Calculated properties

[r2SCAN] Sc3CoZn2 (#123), neutral Sc vacancy (V_Sc) (next to 4 Co, 6 Sc and 4 Zn), 24-atom host supercell, chemical potentials taken from the elemental phases: formation enthalpy = 2.8 eV